Calculated properties

a MoZn$_{3}$(111) slab (space group Pm$\bar{3}$m) (6.6 Å thin film) was studied in MS1, where its work function Φ equals 4.34 eV. The neutral N vacancy ($\mathrm{V_{N}}$) (site 3 of 4) in Hf$_{3}$Si$_{3}$N$_{8}$ (space group C2) (calculated in a cell of 28 atoms) was studied in HSE06 hybrid DFT, where its calculated widest band gap in the vicinity of the Fermi level equals 1.499 eV, its calculated gap between the highest occupied and lowest unoccupied levels equals 0.830 eV, its M$_{tot}$ per cell equals 1 μ_B and its maximum local spin moment equals 0.309 μ_B. Within DFT (PBEsol), the (100) surface of LaAg3Al (space group I4mm) (4.3 Å film) is found to have a specific surface energy of 1.07 J m⁻². ordered Na$_{2.5}$Li$_{0.5}$BiO$_{4}$ (space group Cmmm) was studied in r2SCAN meta-GGA, where its strong-absorption onset (α = 10 μm⁻¹) equals 2.145 eV, its R at 589 nm equals 19.25 %, its n(589 nm) equals 2.470, its optical extinction coefficient at a wavelength of 589 nm equals 0.441, its n(193 nm) equals 1.686 and its optical extinction coefficient at a wavelength of 193 nm equals 1.036. The neutral O vacancy ($\mathrm{V_{O}}$) in K$_{2}$TiRuO$_{6}$ (space group Fm$\bar{3}$m) (calculated in a cell of 40 atoms) was studied in HSE12s, where its electronic DOS in a window of about ±0.4 eV centered on the Fermi energy equals 0.283 states/eV per atom. Within HSE06 hybrid DFT, Ga substituting for Ge ($\mathrm{Ga_{Ge}}$) (site 3 of 3) in Sn$_{3}$Ge$_{3}$Se$_{2}$Te$_{4}$ (space group P1) (site fraction 1/6) (remark: doubtful: it includes the strain energy of another functional's geometry) is found to have a substitutional energy of -0.22 eV. RuCo$_{2}$Cu (space group I$\bar{4}$m2) was studied in DFT (PBEsol) (remark: doubtful), where its aggregate compressional wave velocity V$_{P}$ equals 6.078 km s⁻¹, its transverse wave speed c$_{T}$ in a polycrystalline solid equals 3.305 km s⁻¹ and its elastic-constant Debye temperature T$_{D}$ equals 490.5 K. A neutral O interstitial in ScPd14Ag (space group P4/mmm) (32-atom cell) was studied in HSE03, where its electronic DOS in a window of about ±0.4 eV centered on the Fermi energy equals 0.807 states/eV per atom. A thin (10$\bar{1}$0)-oriented layer of SrLa$_{2}$Cu$_{6}$ (~13 Å thick ({11-20} of the parent hexagonal lattice), outermost Cu replaced by Ag) was studied in WC, where its work function Φ equals 3.35 eV. ordered Cd$_{0.2}$Zn$_{0.8}$S$_{0.6}$Se$_{0.4}$ (space group I$\bar{4}$m2) was studied in PET-OMat-S (machine-learned potential), where its ΔE$_{f}$ equals -0.73 eV/atom. a NbVN$_{2}$(100) slab (space group Imm2) (4.3 Å thin film) was studied in DFT (PBEsol), where its electronic DOS in a window of about ±0.2 eV centered on the Fermi energy equals 0.846 states/eV per atom. Within HSE06 hybrid DFT, Ru substituting for Se ($\mathrm{Ru_{Se}}$) (site 2 of 2) in gamma-GaSe (site fraction 1/14) (remark: doubtful: it includes the strain energy of another functional's geometry) is found to have a substitutional energy of 4.30 eV. ordered Cs$_{0.2}$Rb$_{0.8}$Br (space group I4/mmm) was studied in DFT (PBEsol), where its bulk modulus equals 13 GPa. ordered CsK$_{0.5}$Rb$_{0.5}$Se$_{3}$ (space group Cm) was studied in PET-OMAD-S (machine-learned potential), where its ΔE$_{f}$ equals -0.82 eV/atom. ordered Sn$_{0.5}$Ge$_{0.5}$Se$_{0.5}$Te$_{0.5}$ (space group Cm) was studied in DFT (PBEsol), where its lattice constant a equals 7.230 Å, its length of lattice vector b equals 4.174 Å and its length of lattice vector c equals 7.481 Å. Within r2SCAN meta-GGA, Ti$_{2}$PtAl$_{3}$ (space group Cmmm) is found to have an electronic DOS in a window of about ±0.2 eV centered on the Fermi energy of 0.613 states/eV per atom. Nb$_{4}$B$_{2}$SnAs (space group P$\bar{6}$m2) was studied in DFT (PBEsol), where its electronic DOS in a window of about ±0.2 eV centered on the Fermi energy equals 0.395 states/eV per atom, its VRH shear modulus G equals 106.3 GPa, its E$_{VRH}$ equals 267.0 GPa, its elastic tensor component C$_{11}$ equals 285.3 GPa, its elastic tensor component C$_{12}$ equals 110.0 GPa and its elastic tensor component C$_{13}$ equals 137.4 GPa. V substituting for Al in MgAl2O4 (space group Cmcm) (1 in 12) was studied in HSE06 hybrid DFT, where its calculated widest band gap in the vicinity of the Fermi level equals 3.296 eV, its calculated gap between the highest occupied and lowest unoccupied levels equals 3.296 eV, its M$_{tot}$ per cell equals 2 μ_B and its maximum local spin moment equals 1.587 μ_B. Within r2SCAN meta-GGA, P substituting for Si ($\mathrm{P_{Si}}$) (site 3 of 5) in Ge$_{2}$Si$_{9}$C (space group Cm) (site fraction 1/36) is found to have a lattice constant a of 6.473 Å, a length of lattice vector b of 11.24 Å, a length of lattice vector c of 6.464 Å, a ⟨d⟩ from the doped site to its 4 NNs of 2.327 Å and a volume change per atom of -0.608 %. BeTlBr$_{3}$ (space group C2/m) was studied in HISS+SOC, where its calculated smallest direct gap equals 4.778 eV and its hole effective mass (harmonic mean over directions) equals 1.498 m₀. The (100) surface of CaRuGa2 (space group Pnma) (11.0 Å film) was studied in DFT (PBEsol), where its work function Φ equals 4.10 eV. Mg substituting for Sb in rhombohedral Sb (space group R-3m) (1 in 32) was studied in v2-sregTM, where its electronic DOS in a window of about ±0.4 eV centered on the Fermi energy equals 0.220 states/eV per atom. A thin (100)-oriented layer of Hf$_{5}$In$_{2}$ (parent-cubic {211} orientation, thickness of about 13 Å, with replacement of the outermost hafnium by zirconium) was studied in r2SCAN meta-GGA, where its work function Φ equals 3.58 eV. Al substituting for Ni ($\mathrm{Al_{Ni}}$) in Sr$_{3}$NiIrO$_{6}$ (space group R$\bar{3}$c) (site fraction 1/4) was studied in r2SCAN+rVV10, where its calculated widest band gap in the vicinity of the Fermi level equals 0.942 eV and its calculated gap between the highest occupied and lowest unoccupied levels equals 0.087 eV. Within MS-B86bl, W$_{2}$RuIr (space group C2/m) (remark: doubtful: it includes the strain energy of another functional's geometry) is found to have a ΔE$_{f}$ of -0.13 eV/atom. Within r2SCAN meta-GGA, a neutral Li-on-Fe antisite defect ($\mathrm{Li_{Fe}}$) in elpasolite-type K$_{2}$LiFeF$_{6}$ (calculated in a cell of 40 atoms) is found to have a M$_{tot}$ per cell of 13 μ_B and a maximum local spin moment of 3.657 μ_B. Within HISS, Cu substituting for Cd ($\mathrm{Cu_{Cd}}$) (site 5 of 7) in Cd$_{7}$Se$_{6}$Te (space group R3m) (site fraction 1/21) (remark: doubtful: the run may have ended in a false, metastable or unconverged electronic or spin state) is found to have a calculated widest band gap in the vicinity of the Fermi level of 1.200 eV, a calculated gap between the highest occupied and lowest unoccupied levels of 0.000 eV, a M$_{tot}$ per cell of 0.000 μ_B and a maximum local spin moment of 0.100 μ_B. an α-PbO2-type MgF$_{2}$(010) slab (8.3 Å thin film) was studied in WC (remark: doubtful: it includes the strain energy of another functional's geometry), where its specific surface energy equals 0.88 J m⁻². Within DFT (PBEsol), Ag$_{3}$InSn$_{2}$ (space group Cmcm) is found to have a ΔE$_{f}$ of -0.01 eV/atom. A neutral Ga-on-As antisite defect ($\mathrm{Ga_{As}}$) (next to 1 Al and 3 Ga) in ordered Ga$_{0.75}$Al$_{0.25}$As$_{0.5}$Sb$_{0.5}$ (space group P1) (calculated in a cell of 32 atoms) was studied in r2SCAN meta-GGA (remark: doubtful: the moment doesn't fit the electron count, so bands are partly filled on this k-mesh), where its M$_{tot}$ per cell equals 0.845 μ_B and its maximum local spin moment equals 0.117 μ_B. Within r2SCAN meta-GGA, I substituting for Te ($\mathrm{I_{Te}}$) in Ni$_{5}$InTe (space group P4/mmm) (site fraction 1/4) is found to have a lattice constant a of 3.720 Å, a length of lattice vector c of 7.101 Å, a ⟨d⟩ from the doped site to its 8 NNs of 2.557 Å and a volume change per atom of 0.528 %. a H$_{2}$V$_{2}$O$_{5}$(100) slab (space group C2/m) (11.9 Å thin film) was studied in r2SCAN meta-GGA, where its net magnetization equals 0.22 μ_B/atom.